Simulation summary

Crystal & Space group & Case & Theory & Result \\
\hline
WGeSi & #107 & (100)-oriented surface, film 4.9 angstroms in thickness & WC & work function 4.71 eV \\
Zr6CN5 & #65 & (010)-oriented surface, film 20.6 angstroms in thickness & GGA-PBEsol & DOS within ~0.2 eV of EF 0.281 states/eV per atom \\